Calculated properties

Crystal	Symmetry	Theory	Result
TbAsSe	Pnma	r²SCAN	stiffness coefficient c44 86.7 GPa; stiffness coefficient c55 42.4 GPa; stiffness coefficient c66 42.7 GPa
patrónite (VS4)	-	r2SCAN+rVV10	stiffness coefficient c44 6.5 GPa; stiffness coefficient c55 25.3 GPa; stiffness coefficient c66 7.6 GPa; stiffness coefficient c15 32.4 GPa; stiffness coefficient c25 0.1 GPa; stiffness coefficient c35 8.0 GPa
Ag9AlS6	P1	r²SCAN	stiffness coefficient c45 -2.9 GPa; stiffness coefficient c46 1.4 GPa; stiffness coefficient c56 -1.5 GPa
Y2FeSi4	Amm2	r²SCAN	stiffness coefficient c44 66.7 GPa; stiffness coefficient c55 69.7 GPa; stiffness coefficient c66 65.4 GPa
Ca2AuSi3	Fmmm	r²SCAN	stiffness coefficient c11 215 GPa; stiffness coefficient c12 22.0 GPa; stiffness coefficient c13 60.7 GPa; stiffness coefficient c22 105 GPa; stiffness coefficient c23 21.5 GPa; stiffness coefficient c33 216 GPa
Na2Li(NH2)3	P4_2/m	r²SCAN	stiffness coefficient c16 -4.7 GPa
Mn2Pd8Te	C2/m	r²SCAN	stiffness coefficient c11 228 GPa; stiffness coefficient c12 117 GPa; stiffness coefficient c13 105 GPa; stiffness coefficient c22 190 GPa; stiffness coefficient c23 135 GPa; stiffness coefficient c33 215 GPa
Sr2CuTaO6	C2/m	r²SCAN	stiffness coefficient c46 -19.3 GPa